{"formula": "NiSi", "sg": "Pnma", "case": "free-standing 1.11 nm thick (001) film, 16 atomic layers, both faces Si-terminated and cut 0.59 Å above the next Ni layer", "xc": "DFT (r2SCAN)", "relaxed d_1,2 (top layer = 1) [Å]": 0.436, "relaxed d_2,3 (top layer = 1) [Å]": 0.638, "relaxed d_3,4 (top layer = 1) [Å]": 0.499}
{"formula": "hydrogenated amorphous SiCN with 39 atomic percent hydrogen (simulated as Si36N22C28H54)", "case": "reaction Si-CH3 + H2S → Si-SH + CH4 of one molecule with one Si-CH3 bond, one bond selected for low E_TS, r = 1.88 Å, θ(Si–C–X) = 106°/112°/116°, nearest neighbors of attacked Si: 1 N and 3 C, of leaving C: 3 H and 1 Si", "xc": "PBE0-D3(BJ) on r2SCAN+rVV10 geometries", "remark": "the glass is a bond-switching model", "calculated Γ-point band gap of the cell before the molecule is introduced [eV]": 5.46, "calculated cell bandgap at the Γ point with the molecule adjacent, prior to reaction [eV]": 5.43, "calculated E_g (Γ point, TS) [eV]": 4.41, "calculated cell bandgap at the Γ point after the reaction [eV]": 5.46}
{"formula": "the coincidence interface of Al(111) with N-terminated TiN(111)", "case": "matched at 13:12 surface cells, rotated by 16.1°, TiN strained by -1.7% and -1.7%", "xc": "RPBE", "remark": "not checked against measurements; an idealized interface; the clean interface may be only metastable", "W_cl inside Al (interfacial Al layer stays attached) [J/m^2]": 1.77}
{"formula": "the gas-phase dissociative ionization e⁻ + SF3Cl → SF2Cl + F⁺ + 2 e⁻", "xc": "B2GP-PLYP-D3(BJ)//ωB97X-D3(BJ)", "remark": "not checked against measurements", "thermochemical threshold E_th(0 K) [eV]": 20.99}
{"formula": "Ru self-diffusion along the (11-22)[1-100] STGB in hcp Ru", "xc": "RPBE", "remark": "the same calculation in r2SCAN missed its lab check", "E_a along [1-100], with any defect formation energy included [eV]": 3.89, "E_a along [11-2-3], with any defect formation energy included [eV]": 3.18, "activation energy in the easiest direction minus the bulk value [eV]": -1.73}
{"formula": "organosilicate glass (SiCOH) with one methyl group to three Si (modelled as Si30C10O55H30)", "case": "one CH4 molecule, at one cell's lowest site, centred 2.38 Å from the nearest atom of the undisturbed glass, closest contact H to H 2.27 Å, at rest", "xc": "r2SCAN+rVV10", "remark": "the glass is a bond-switching model", "harmonic vibrational frequency of the guest's highest mode with the glass atoms frozen [cm^-1]": 3140, "2nd highest harmonic frequency of the guest (host atoms fixed) [cm^-1]": 3130, "harmonic vibrational frequency of the guest's 3rd highest mode with the glass atoms frozen [cm^-1]": 3130, "4th highest harmonic frequency of the guest (host atoms fixed) [cm^-1]": 3010, "5th highest harmonic frequency of the guest (host atoms fixed) [cm^-1]": 1540, "6th highest harmonic frequency of the guest (host atoms fixed) [cm^-1]": 1540}
{"formula": "the reactant complex of the gas-phase protolysis Al(CH3)2Cl + HCOOH → Al(HCOO)(CH3)2 + HCl", "case": "singlet", "xc": "ωB97M-V//ωB97X-D3(BJ)", "remark": "not checked against measurements", "H − H(separated reactants) at 298 K [kJ/mol]": -111.6}
{"formula": "gas-phase ion-pair formation e⁻ + AlH(OMe) → AlH⁺ + OCH3⁻ + e⁻", "xc": "PBE0-D3(BJ)//ωB97X-D3(BJ)", "remark": "not checked against measurements", "thermochemical threshold E_th(0 K) [eV]": 10.13}